[TM] tetragonal ZnLaCa (I4mm), uniaxial ε_[100] = +1.6%, ε⊥ = 0: density of states within about 0.2 eV of the Fermi level = 0.974 states/eV per atom, mean Fermi velocity = 2.482 10⁵ m/s
[MS2] LuCo2Ga2 (I4/mmm): density of states within about 0.2 eV of the Fermi level = 0.504 states/eV per atom